Compound & Case & Functional & Interatomic Cl-Zr distance in the activated complex (bond made by the reaction) [Å] & Interatomic Si-F distance in the activated complex (bond made by the reaction) [Å] & Si-Cl separation at the saddle point (bond broken in the reaction) [Å] & F-Zr separation at the saddle point (bond broken in the reaction) [Å] & ω$_{imag}$ at the TS, lower bound on its absolute value [cm^-1] \\
\hline
β-ZrF$_4$ (100) facet & ligand transfer F* + SiCl2(CH3)2 → Cl* + SiFCl(CH3)2, which hands Cl to a top Zr atom (originally bonded to 6 F), in-plane supercell area: 1.54 nm2 & r2SCAN+rVV10 & 2.52 & 2.11 & 2.52 & 2.03 & 193 \\